Calculated properties

HfNiBi (F-43m) was studied in DFT (LDA), where its calculated energy band gap equals 0.00 eV. MoW3S12 (P4) was studied in DD-r2SCANH+SOC, where its calculated energy band gap equals 1.56 eV. Mg4SeTe3 (I-42m) (-1.6% biaxial strain in the (001) plane) was studied in DFT (LDA), where its calculated energy band gap equals 2.22 eV. Within PBEsol+DMFT, CoAl4 (I4/m) is found to have a calculated energy band gap of 0.00 eV. CoSbS4 (C2/m) was studied in DFT-HSE06, where its calculated energy band gap equals 0.75 eV. Within r2SCAN+SOC, ZnAl2SnN4 (I-42m) is found to have a calculated energy band gap of 2.07 eV. Within M06-2X, RbNbCl6 (R-3) (P = 8 GPa) is found to have a calculated energy band gap of 5.77 eV. B3 aluminium arsenide ((111)-plane biaxial strain: +2%) was studied in DSH, where its calculated energy band gap equals 2.19 eV. Experiment gives unstrained AlAs (F-43m) a band gap of 2.16 eV (298 K).